First-principles data

| formula | functional | log10(kf/s⁻¹) at 200 °C | log10(kf/s⁻¹) at 300 °C | log10(kf/s⁻¹) at 400 °C | 300 °C reverse rate constant per site at unit coverages, log10(k/s⁻¹) |
|---|---|---|---|---|---|
| reaction PH* → H* + P* on Al/Cu-terminated θ-CuAl2(101) | harmonic transition-state theory on RPBE//rev-vdW-DF2 | 7.8 | 8.7 | 9.3 | 6.5 |